- CsZnSb [No. 194], temperature: 600, bands: hse06, carriers: holes, doping: 19: derived from strained cells' stresses (r2SCAN+rVV10) speed of longitudinal sound 3.3 km/s